Computed values

Crystal  Symmetry  System  Theory  Remark  Result
rhombohedral KNaSrCaI<sub>6</sub>  R3  +2% strain along [11-20], no Poisson relaxation  DFT-PBEsol  -  strain energy per atom 1.061 meV/atom; σ (uniaxial, tension positive) 0.441 GPa
monoclinic TiNi<sub>2</sub>Al<sub>5</sub>  P2/m  -  HSE12s  -  average DOS within approximately ±0.2 eV of the Fermi level 0.359 states/eV per atom
orthorhombic RhInCu<sub>2</sub>  Pmm2  -  WC  -  E<sub>f</sub> 0.0 eV atom⁻¹
tetragonal Pb<sub>4</sub>CdS<sub>4</sub>Te  I4/m  +0.5% strain applied along the [100] axis  DFT-HSE06  -  computed band-gap energy 1.3 eV
MnCr2GeSe6  R3  -  DFT-r2SCAN  -  unit cell dimension a 6.476 Å; cell parameter along the c axis 17.32 Å; D<sub>calc</sub> 5.585 g/cm^3; nearest-neighbor distance averaged over all atoms 2.533 Å
Ca2Bi2O7  C2/m  -  SevenNet-0 (machine-learned potential)  -  volume 18 Å^3/atom
2H-strontium nickelate  -  (11-20) biaxial strain, ε = +1.6%  AM05  doubtful  m<sub>h</sub>* (harmonic average over directions) 3.295 m_e
CrAu2  Pnma  -  DFT-r2SCAN  not the ground state  bulk modulus 125 GPa
monoclinic MoAs<sub>2</sub> (molybdenum diarsenide)  C2/m  (001) biaxial strain, ε = +2.4%  PET-OMAD-S (machine-learned potential)  -  strain energy per atom 13.61 meV/atom; mean in-plane stress σ<sub>∥</sub> (positive = tensile) 5.291 GPa
monoclinic SnGeSTe  Pm  -  rev-vdW-DF2  -  E<sub>f</sub> -0.3 eV atom⁻¹
YNaSn2S4  P2/m  on the lattice of YAgSn2S4  DFT-r2SCAN  -  computed band-gap energy 0.9 eV
hexagonal HfSi (hafnium monosilicide)  P6<sub>3</sub>/mmc  -  MACE-MPA-0 (machine-learned potential)  -  relative energy E<sub>rel</sub> (reference: Pnma structure) 718.5 meV/atom